First-principles data

Compound	Symmetry	Functional	Remark	Volume [Å³ per atom]
SbPS	P1	rVV10	-	26.9
Cs2CeI6	No. 164	DFT (PBEsol)	-	44.7
Pd3PtCd2	P4/mmm	PET-OMat-S (machine-learned potential)	-	16.8
Ta2WPt	No. 40	BEEF-vdW	-	17.1
MnNi3Te4	No. 215	DFT (PBEsol)	not the ground state; doubtful: the run may have ended in a false, metastable or unconverged electronic or spin state	21.2
Ge2Sb3O10	No. 12	DFT (PBEsol)	-	12.0
Ti2InAl	No. 123	HSE06 hybrid DFT	-	17.4
Ag3Cu7	No. 47	r2SCAN meta-GGA	-	13.2